DFT results

Crystal	Symmetry	Method	Result
(010) Li5Mn2P3O6 surface	P2, no. 3	DFT-r2SCAN	E_surf 0.29 J m-2
Ni7Mn8O24	P3, no. 143	DFT-HSE06	elastic modulus E at the HSE06 level 307 GPa; shear modulus (HSE06) 121 GPa; bulk modulus calculated with the HSE06 hybrid functional 221 GPa; maximum Young's modulus E_max 327 GPa